Calculated properties

Crystal; Space group; System; Theory; Remark; Result
half-Heusler ZrCoAs; -; +2.4% (001) biaxial strain; DFT-r2SCAN; -; "energy relative to the unstrained cell 18.05 meV/atom; mean in-plane stress, positive in tension 7.226 GPa"
CaIrCuZn; R3m, rhombohedral; -; DFT-HSE06; -; formation energy -0.22 eV per atom
Ba5In; P4/mmm; +2.4% biaxial strain in the (100) plane, other dimensions held; DFT-PBEsol; without LO-TO splitting; highest zone-center phonon frequency 83 cm⁻¹
Zr2Ta2CoIrSi4; C222, orthorhombic; -; DFT-r2SCAN; without LO-TO splitting; highest zone-center phonon frequency 522 cm⁻¹
Y6AlGaN2; Fm-3m, cubic; shear strain of +4.5% between the [110] and [001] directions; DFT-r2SCAN; without LO-TO splitting; highest zone-center phonon frequency 442 cm⁻¹
Ti6ZnSi; P-6m2, hexagonal; -; DFT-PBEsol; -; formation energy -0.34 eV per atom
Sc3Se2S2; C2/m, monoclinic; -; WC; -; density of states within about 0.2 eV of the Fermi level 0.300 states/eV per atom
Mg3CdO4; Pmmm; -0.75% uniaxial strain along [100]; r²SCAN+D3(BJ); without LO-TO splitting; highest zone-center phonon frequency 605 cm⁻¹
BiGaO3; Cm, monoclinic; -; r²SCAN-L; -; hole mass (harmonic mean over directions) 1.030 m_e
ordered Ge0.75Si0.25; C2/m, monoclinic; -; DFT-r2SCAN; -; volume 22.0 Å³ per atom
SrHfO3; Cmcm; +2% biaxial strain in the (001) plane, other dimensions held; DFT-PBEsol; without LO-TO splitting; highest zone-center phonon frequency 776 cm⁻¹
Cd2Pb2SnS5; R3m; -; TASK; -; hole mass (harmonic mean over directions) 0.702 m_e
V5WN6; P-62m, hexagonal; -; revTPSS; doubtful: it includes the strain energy of another functional's geometry; formation energy -1.12 eV per atom
Zr4NiPd; P4/mmm, tetragonal; -; DFT-PBEsol; without LO-TO splitting; highest zone-center phonon frequency 229 cm⁻¹
Cr2Ta2C3; C2/m, monoclinic; -; r²SCAN-L; -; density of states within about 0.2 eV of the Fermi level 0.492 states/eV per atom
RbMgBi; P4/nmm, tetragonal; -2.25% (110) biaxial strain; PET-OMat-S (machine-learned potential); -; "energy relative to the unstrained cell 4.615 meV/atom; mean in-plane stress, positive in tension -0.938 GPa"